First-principles data

CO$_{2}$ + bare wurtzite ZnO(10$\bar{1}$0) system, molecularly adsorbed at 0.75 per nm² by r2SCAN+rVV10 -> shortest adsorbate–surface O–Zn distance 2.02 Å, shortest adsorbate–surface C–O distance 1.37 Å, largest change in carbon-oxygen bond length on adsorption 0.106 Å